DFT results

## SrPd2As2 in P4/nmm
r²SCAN results
n(Pd 4d) per atom summed over filled states: 9.3
Pd 4d-band center vs. E_F (occupied states): -3.35 eV
n(As 4s) per atom summed over filled states: 1.7
As 4s-band center vs. E_F (occupied states): -11.22 eV
n(As 4p) per atom summed over filled states: 3.8
As 4p-band center vs. E_F (occupied states): -3.50 eV

## NpB2 in P6/mmm
r²SCAN results
d_NN(B–B): 1.82 Å
first-neighbor distance r(Np–B): 2.72 Å

## LaWO4F in C2/m
r²SCAN results
volume per atom: 18.8 Å³ per atom

## TiAu4Al in C2/m
r²SCAN results
ε_1 at 633 nm: 7.1
imaginary permittivity ε″ at 633 nm: 27

## K2ScNpSe4 in P2/m
r2SCAN+rVV10 results
m_h* (∥ b): 0.26 m0
hole effective mass at 2 degrees from the direction perpendicular to the bc plane: 5.8 m0
m_h* (2° from c): 20 m0

## CaCr2As2 in I4/mmm
r²SCAN results
Im ε_inter at ħω = 0.5 eV: 26
Im ε_inter at ħω = 0.75 eV: 20
Im ε_inter at ħω = 1 eV: 14
Im ε_inter at ħω = 1.25 eV: 11
Im ε_inter at ħω = 1.5 eV: 11
Im ε_inter at ħω = 2 eV: 9.6

## CrFe2Ir in I-4m2
r²SCAN results
N_3d(E_F) of Cr in states/(eV·Cr atom): 0.47
N_3d(E_F) of Fe in states/(eV·Fe atom): 0.62
N_5d(E_F) of Ir in states/(eV·Ir atom): 0.28

## RbMgMoCl6 in P312
r2SCAN+U+rVV10 shifted to the HSE06 gap results
n_⊥c (λ = 589 nm): 1.77
refractive index for 589 nm light polarised parallel to the c-axis: 1.75

## Co3Mn3S8 in R-3m
r²SCAN results
Co-site V_zz: -1.51 ×10²¹ V/m²
quadrupole asymmetry parameter for cobalt: 0.84
abs(C_Q) for Co: 15.3 MHz
highest zero-field quadrupole resonance frequency of the Co nuclei: 3.04 MHz

## NbNi5Zn2 in I4/mmm
r²SCAN results
Nb-site V_zz: -0.37 ×10²¹ V/m²
quadrupole asymmetry parameter for niobium: 0.00
abs(C_Q) for Nb: 2.84 MHz
highest zero-field quadrupole resonance frequency of the Nb nuclei: 0.473 MHz
Zn-site V_zz: -1.98 ×10²¹ V/m²
quadrupole asymmetry parameter for zinc: 0.00

## YZnGe in P-6m2
r²SCAN results
n(Y 4d) per atom summed over filled states: 2.3
Y 4d-band center vs. E_F (occupied states): -2.23 eV
n(Zn 3d) per atom summed over filled states: 9.9
Zn 3d-band center vs. E_F (occupied states): -7.79 eV
n(Ge 4s) per atom summed over filled states: 1.4
Ge 4s-band center vs. E_F (occupied states): -9.21 eV

## KLaZnS3 in Pnma
r2SCAN shifted to the HSE06 gap results
n(0): 2.26
electronic dielectric constant: 5.11
refractive index n (λ = 589 nm): 2.37
long-wavelength Δn: 0.045
optical birefringence at 589 nm: 0.047
Abbe coefficient: 15

## Cs2EuI4 in I4/mmm
r2SCAN+rVV10 results
calculated E_g: 0.99 eV

## HfAuGa in F-43m
r²SCAN results
first-neighbor distance r(Au–Ga): 2.70 Å
first-neighbor distance r(Hf–Au): 2.70 Å

## Mn3Ge in Pmmn
r²SCAN results
N_3d(E_F) of Mn in states/(eV·Mn atom): 0.57
N_4s(E_F) of Ge in states/(eV·Ge atom): 0.022
N_4p(E_F) of Ge in states/(eV·Ge atom): 0.20

## HfTi3In2C2 in P3m1
r²SCAN results
D(E_F): 0.27 per eV per atom